Relaxed structures from a DFT study of HfCp2Me2 adsorbed on Mo(110), with half a layer of O in threefold hollows (2×1)

They can include metastable forms and reference structures, such as a clean host or a free molecule. Learned potentials proposed many of the starting structures, and made any amorphous part.

A slab (C12H16HfMo64O8), relaxed in r2SCAN+rVV10 with the first 32 atoms held:
101
Lattice="10.8912 0 0 -3.6304 10.2683 0 0 0 29" pbc="T T F"
Mo 0.908 1.284 5
Mo 3.63 1.284 5
Mo 6.353 1.284 5
Mo 9.076 1.284 5
Mo 0 3.851 5
Mo 2.723 3.851 5
Mo 5.446 3.851 5
Mo 8.168 3.851 5
Mo -0.908 6.418 5
Mo 1.815 6.418 5
Mo 4.538 6.418 5
Mo 7.261 6.418 5
Mo -1.815 8.985 5
Mo 0.908 8.985 5
Mo 3.63 8.985 5
Mo 6.353 8.985 5
Mo 0 0 7.223
Mo 2.723 0 7.223
Mo 5.446 0 7.223
Mo 8.168 0 7.223
Mo -0.908 2.567 7.223
Mo 1.815 2.567 7.223
Mo 4.538 2.567 7.223
Mo 7.261 2.567 7.223
Mo -1.815 5.134 7.223
Mo 0.908 5.134 7.223
Mo 3.63 5.134 7.223
Mo 6.353 5.134 7.223
Mo -2.723 7.701 7.223
Mo 0 7.701 7.223
Mo 2.723 7.701 7.223
Mo 5.446 7.701 7.223
Mo 3.615 1.299 9.425
Mo 9.066 1.287 9.445
Mo 2.707 3.875 9.428
Mo 8.146 3.869 9.42
Mo 1.79 6.427 9.428
Mo 7.245 6.433 9.432
Mo 0.891 8.999 9.426
Mo 6.337 9.004 9.441
Mo 0.914 1.296 9.48
Mo 6.354 1.286 9.48
Mo -0.008 3.858 9.479
Mo 5.438 3.86 9.483
Mo -0.914 6.425 9.488
Mo 4.535 6.425 9.481
Mo -1.829 9.005 9.492
Mo 3.617 8.983 9.472
Mo 5.339 0.095 11.624
Mo 4.435 2.648 11.626
Mo 9.871 2.69 11.596
Mo 3.516 5.217 11.634
Mo 8.969 5.208 11.64
Mo 2.606 7.79 11.618
Mo 8.055 7.797 11.635
Mo 10.781 0.031 11.708
Mo 1.83 2.531 11.681
Mo 7.268 2.544 11.682
Mo 0.925 5.107 11.704
Mo 6.375 5.106 11.7
Mo 0.011 7.67 11.703
Mo 5.443 7.657 11.688
Mo -0.888 10.243 11.688
Mo 4.568 10.264 11.714
O 1.385 0.929 12.849
O 6.753 0.918 12.835
O 0.415 3.464 12.829
O 5.85 3.479 12.823
O -0.518 6.042 12.829
O 4.936 6.036 12.82
O -1.405 8.617 12.841
O 4.01 8.566 12.832
C 9.685 0.252 13.769
H 6.835 9.776 14.001
H 5.032 10.177 13.952
H 9.907 1.285 14.077
H 0.936 2.198 15.052
H 3.205 9.495 15.096
H -1.848 9.932 15.062
H 7.258 1.862 15.154
H 5.433 7.719 15.41
H 7.199 7.84 15.468
C 1.326 0.177 15.897
C 0.872 1.518 15.891
C 3.586 10.052 15.941
C 7.455 1.18 15.97
C 6.275 8.115 15.991
Hf 9.715 0.069 16.157
H 6.284 7.577 16.945
C 7.998 1.506 17.231
C 0.299 1.794 17.151
C 3.969 9.516 17.19
C -2.576 9.898 17.172
H -0.127 2.737 17.458
H 3.912 8.478 17.474
H -2.349 8.892 17.487
H 8.274 2.494 17.565
C 0.409 0.622 17.948
C 8.094 0.307 17.99
H 8.444 0.226 19.007
H 0.091 0.518 18.974

A slab (C12H16HfMo64O8), relaxed in r2SCAN+rVV10 with the first 32 atoms held:
101
Lattice="10.8912 0 0 -3.6304 10.2683 0 0 0 29" pbc="T T F"
Mo 0.908 1.284 5
Mo 3.63 1.284 5
Mo 6.353 1.284 5
Mo 9.076 1.284 5
Mo 0 3.851 5
Mo 2.723 3.851 5
Mo 5.446 3.851 5
Mo 8.168 3.851 5
Mo -0.908 6.418 5
Mo 1.815 6.418 5
Mo 4.538 6.418 5
Mo 7.261 6.418 5
Mo -1.815 8.985 5
Mo 0.908 8.985 5
Mo 3.63 8.985 5
Mo 6.353 8.985 5
Mo 0 0 7.223
Mo 2.723 0 7.223
Mo 5.446 0 7.223
Mo 8.168 0 7.223
Mo -0.908 2.567 7.223
Mo 1.815 2.567 7.223
Mo 4.538 2.567 7.223
Mo 7.261 2.567 7.223
Mo -1.815 5.134 7.223
Mo 0.908 5.134 7.223
Mo 3.63 5.134 7.223
Mo 6.353 5.134 7.223
Mo -2.723 7.701 7.223
Mo 0 7.701 7.223
Mo 2.723 7.701 7.223
Mo 5.446 7.701 7.223
Mo 3.614 1.303 9.442
Mo 9.06 1.296 9.427
Mo 2.715 3.853 9.444
Mo 8.153 3.866 9.425
Mo 1.792 6.437 9.417
Mo 7.244 6.442 9.429
Mo 0.891 9.001 9.431
Mo 6.329 8.995 9.43
Mo 0.895 1.282 9.474
Mo 6.339 1.304 9.491
Mo 0.001 3.854 9.478
Mo 5.451 3.862 9.483
Mo -0.917 6.428 9.482
Mo 4.53 6.426 9.477
Mo -1.819 8.993 9.481
Mo 3.625 8.992 9.488
Mo 5.331 0.097 11.63
Mo 10.778 0.09 11.625
Mo 9.875 2.66 11.623
Mo 8.972 5.216 11.627
Mo 3.515 5.262 11.588
Mo 2.616 7.773 11.64
Mo 8.054 7.785 11.635
Mo 7.281 2.541 11.687
Mo 1.842 2.562 11.712
Mo 4.424 2.591 11.723
Mo 0.911 5.112 11.675
Mo 6.367 5.097 11.681
Mo 0.021 7.674 11.698
Mo 5.463 7.673 11.705
Mo -0.91 10.228 11.69
Mo 4.549 10.235 11.703
O 1.293 0.879 12.829
O 6.764 0.912 12.839
O 0.396 3.487 12.831
O -0.504 6.049 12.821
O 4.952 6.028 12.829
O -1.417 8.604 12.819
O 4.017 8.607 12.83
O 5.928 3.494 12.852
C 3.37 2.867 13.78
H 2.299 2.74 13.982
H 3.781 3.868 14.009
H 3.997 2.02 14.095
H 1.624 5.308 14.628
H 6.129 1.936 14.957
H 6.006 4.601 15.122
H 0.308 3.119 15.396
C 1.659 4.863 15.615
C 5.827 2.498 15.832
C 5.775 3.914 15.924
H 3.382 0.315 15.954
H 1.715 0.887 16.018
C 0.956 3.71 16.027
Hf 3.411 3.122 16.164
C 2.71 1.02 16.456
C 2.426 5.329 16.705
H 3.066 6.198 16.697
C 5.43 1.966 17.077
C 5.353 4.252 17.226
H 5.358 0.92 17.325
C 1.268 3.471 17.386
H 2.648 0.706 17.503
H 5.221 5.251 17.609
C 2.179 4.468 17.808
C 5.115 3.048 17.937
H 0.891 2.658 17.986
H 2.6 4.568 18.797
H 4.783 2.967 18.962
